{"formula": "TaNbC2", "sg": "P-6m2", "case": "neutral native tantalum interstitial (Ta_i), 32-atom cell, chemical potentials of the pure elements", "xc": "DFT-LDA", "remark": "doubtful: it includes the strain energy of another functional's geometry", "formation enthalpy [eV]": 4.2}
{"formula": "HfTiSn2O8", "sg": "P3m1", "xc": "GGA-PBEsol", "formation energy from the elements [eV atom⁻¹]": -2.2}
{"formula": "PbSnSe2", "sg": "R-3m", "xc": "r²SCAN", "length of lattice vector a [Å]": 4.312, "c-axis length [Å]": 21.14, "theoretical density [g/cm³]": 7.078, "mean NN distance [Å]": 3.034, "minimum nearest-neighbour distance [Å]": 3.018}
{"formula": "In2AlGaAsSb3", "sg": "Amm2", "xc": "GGA-PBEsol", "length of lattice vector a [Å]": 4.388, "lattice constant b [Å]": 8.827, "c-axis length [Å]": 12.46}